Crystal; Space group; Case; Functional; Remark; Result
As1 Cl1 Se1; -; neutral As-on-Se antisite (As(Se)) in a sheet, calculated in a cell of 36 atoms; HSE06; -; "theoretical largest gap near E_F 1.661 eV; theoretical energy gap between occupied and unoccupied states 0.000 eV"
Fe3As; P63/mmc; (0001) surface, 8.4 Å film; r²SCAN+rVV10; doubtful: it includes the strain energy of another functional's geometry; surface energy per unit area 1.66 J/m2
Mn1 Pt2 Zr1(100) surface; #119; 7.8 Å slab; PBEsol+DMFT; -; "largest persistent d-electron local moment in the paramagnet 3.818 μ_B; max. instantaneous d moment 3.911 μ_B"
SrHOBr; P63mc; (11-20) surface, 10.4 Å film; HISS; -; theoretical band-gap energy 6.02 eV
orthorhombic copper germanate; -; 2D form, 2 ML; HSE03; not the ground state; ionization potential 7.92 eV
Bi2 Ca6 Pd1(10-10) surface; #189; 21.7 Å slab; PBEsol; -; work function Φ 2.92 eV
6R-tantalum diselenide; -; Pt substitutional on Ta (Pt(Ta)) (site 1 of 2), 1 out of 8; HSE06+D3(BJ); -; N(E) within ~0.4 eV of E_F 0.403 states/eV per atom
Al1 Ga1 N4 Sc2; #82; neutral N self-interstitial (Nᵢ), calculated in a cell of 32 atoms; HISS; -; "theoretical energy gap between occupied and unoccupied states 2.297 eV; total spin magnetic moment of the cell 1 μ_B; maximum site-projected spin moment 0.194 μ_B"